{"formula": "β-Ga2O3", "case": "(S(O) + Va(O)) complex, charge +1, spin 1/2, on the O site with 3 Ga at a mean 1.91 Å and the O site with 3 Ga at a mean 1.91 Å, about C1 symmetry, nucleus: O with 3 Ga at 1.84 to 1.95 Å, 1.86 Å from the atom with the most spin", "xc": "PBEsol on HSE06 geometries", "remark": "this charge is never the stable one", "a_iso(¹⁷O) [MHz]": -51.9, "axial component of the ¹⁷O hyperfine tensor, (A∥ − A_iso)/2 [MHz]": -10.1, "¹⁷O CQ [MHz]": 6.60, "Voronoi spin population of the atom [electrons]": 0.067}
{"formula": "monoclinic HfO2", "case": "(C(O) + Mg(Hf)) complex, charge +1, spin 1/2, on the O site with 3 Hf at a mean 2.08 Å, about C1 symmetry, nucleus: O with 1 C at 1.43 Å, 2 Hf at 2.19 to 2.21 Å and 1 Mg at 2.46 Å, 1.43 Å from the atom with the most spin", "xc": "DD-PBE0 on HSE06 geometries", "a_iso(¹⁷O) [MHz]": -11.8, "axial component of the ¹⁷O hyperfine tensor, (A∥ − A_iso)/2 [MHz]": -17.2, "¹⁷O CQ [MHz]": -7.27, "Voronoi spin population of the atom [electrons]": 0.098}
{"formula": "α-Al2O3", "sg": "R-3c", "case": "La on Al's site next to Mg on Al's site, charge 0, spin 1/2, about C1 symmetry, nucleus: O with 2 Al at 1.87 to 1.92 Å, 1 Mg at 2.00 Å, 1 O at 2.12 Å and 1 La at 2.18 Å, 2.12 Å from the atom with the most spin", "xc": "HSE", "a_iso(¹⁷O) [MHz]": -76.4, "axial component of the ¹⁷O hyperfine tensor, (A∥ − A_iso)/2 [MHz]": -69.3, "¹⁷O CQ [MHz]": -6.69, "η": 0.68, "Voronoi spin population of the atom [electrons]": 0.407, "integrated s spin density inside the atomic PAW sphere [electrons]": 0.012}
{"formula": "HfZrO4", "sg": "#7", "case": "(Sc(Hf) + Ta(Hf)) complex, polar orthorhombic phase, Hf and Zr in alternate (001) planes, charge -1, spin 1/2, about C1 symmetry, nucleus: O with 1 Ta at 2.13 Å, 2 Zr at 2.15 to 2.24 Å and 1 Hf at 2.25 Å, 2.13 Å from the atom with the most spin", "xc": "DD-PBE0 on HSE06 geometries", "a_iso(¹⁷O) [MHz]": 1.18, "axial component of the ¹⁷O hyperfine tensor, (A∥ − A_iso)/2 [MHz]": -3.49, "¹⁷O CQ [MHz]": 0.88, "Voronoi spin population of the atom [electrons]": 0.040}
{"formula": "monoclinic ZrO2", "case": "point defect Os(Zr), charge +2, spin 1, about C1 symmetry, nucleus: O with 1 Os at 1.88 Å and 2 Zr at 2.24 to 2.29 Å, 1.88 Å from the atom with the most spin", "xc": "r2SCAN on HSE06 geometries", "remark": "in a test radical the isotropic part was over 25% off the all-electron value", "a_iso(¹⁷O) [MHz]": -11.5, "axial component of the ¹⁷O hyperfine tensor, (A∥ − A_iso)/2 [MHz]": -8.18}